PBE predicts that SrMn4Ga12 (Im-3m, no. 229) has a cell parameter a of 9.270 Å.